Computed values

PBEsol predicts that a neutral vacancy on the Au sublattice (V$_\text{Au}$) (site 3 of 3) in Sr$_2$Au$_4$ZnGe$_3$ (space group No. 115) (30-atom supercell) has a mean density of states in a window of roughly ±0.4 eV centred on E$_F$ of 0.409 states/eV per atom.
r²SCAN predicts that Pb substituting for Zr in rock-salt ZrC (space group Fm-3m) (1 in 16) has a mean density of states in a window of roughly ±0.4 eV centred on E$_F$ of 0.189 states/eV per atom.
r2SCAN+D3(BJ) gives vanadium at the Sn position in chalcopyrite-type ZnSnSb$_2$ (sublattice concentration 1/8) (remark: doubtful) a ΔE$_{sub}$ of 1.12 eV.
WC predicts that HfO$_2$ (space group No. 12) has a theoretical lowest direct bandgap of 4.878 eV. Measurements on HfO2 (phase not stated) find a smallest direct gap of 5.9 eV.
HSE06 gives a neutral vacancy on the C sublattice (V$_\text{C}$) (next to 3 Mo and 3 W) in W$_3$MoC$_4$ (space group No. 187) (32 atoms per supercell, pure elements as reference) (remark: doubtful: it includes the strain energy of another functional's geometry) a defect formation enthalpy ΔH$_f$ of 2.87 eV.
HSE06 gives a MgHgTe$_2$(11$\bar{2}$0) slab (space group No. 156) (film 9.2 angstroms in thickness) a mean NN distance of 2.759 Å, an extent of the slab's atomic coordinates along the surface normal of 7.393 Å and a shortest interatomic distance d$_{min}$ of 2.725 Å.
HSE03 gives Cu$_3$ZnAl$_2$ (space group No. 74) a mean density of states in a window of roughly ±0.4 eV centred on E$_F$ of 0.150 states/eV per atom.
r²SCAN gives Ga at the Ge position (Ga$_\text{Ge}$) in Sc$_2$V$_2$GeSi (space group No. 99) (sublattice concentration 1/4) a mean density of states in a window of roughly ±0.4 eV centred on E$_F$ of 0.656 states/eV per atom, a spin polarisation of the electronic states near the Fermi level of 15.44 %, a total magnetic moment per cell of 4.067 μ_B and a highest spin moment of any atom of 0.247 μ_B.
HSE06 gives a neutral Te-on-S antisite defect (Te$_\text{S}$) in Pb$_2$SnS$_2$Te (space group No. 164) (24 atoms per supercell, pure elements as reference) a defect formation enthalpy ΔH$_f$ of 0.30 eV.
PBEsol predicts that vanadium at the Pt position in PtCoO$_2$ delafossite (sublattice concentration 1/7) has a mean density of states in a window of roughly ±0.4 eV centred on E$_F$ of 0.328 states/eV per atom, a spin polarisation of the electronic states near the Fermi level of 31.97 %, a total magnetic moment per cell of 2.07 μ_B and a highest spin moment of any atom of 1.266 μ_B.
HSE06 gives Ti6Ni7 (space group R-3m) a mean density of states in a window of roughly ±0.4 eV centred on E$_F$ of 0.679 states/eV per atom.
r²SCAN gives Zr$_4$SnC$_2$Sb (space group No. 187) a mean density of states in a window of roughly ±0.2 eV centred on E$_F$ of 0.479 states/eV per atom.